Computed values

Within r2SCAN, 3C-SiC (F-43m) with Te on 1.56% of the C sites (7.6×10²⁰ cm⁻³) (periodic array of neutral dopants, at the undoped r2SCAN lattice, site symmetry -43m) (remark: not checked against measurements) is found to have a mean bond distance between the tellurium atom and its first neighbours of 2.350 Å, a Te off-centering distance of 0.00 Å and a mean bond distance between the atom to be replaced and its first neighbours in the perfect host crystal of 1.887 Å. bulk Ge (Fd-3m) containing Te_Ge defects at a site fraction of 0.463% (2.0×10²⁰ cm⁻³) (ordered neutral dopants, r2SCAN lattice parameters of the pristine host, site symmetry -43m) was studied in r2SCAN (remark: not checked against measurements), where its mean bond distance between the tellurium atom and its first neighbours equals 2.743 Å, its Te off-centering distance equals 0.00 Å, its magnetic moment per impurity atom equals 0.35 Bohr magnetons and its mean bond distance between the atom to be replaced and its first neighbours in the perfect host crystal equals 2.458 Å. Within r2SCAN, bulk InAs (F-43m) in which 1.56% of the arsenic sites are occupied by tellurium (impurity density 2.8×10²⁰ cm⁻³) (r2SCAN+rVV10 cell dimensions of the dopant-free crystal, periodic dopants in the neutral charge state, local point group -43m) (remark: not checked against measurements) is found to have a mean bond distance between the tellurium atom and its first neighbours of 2.876 Å, a Te off-centering distance of 0.00 Å and a mean bond distance between the atom to be replaced and its first neighbours in the perfect host crystal of 2.634 Å.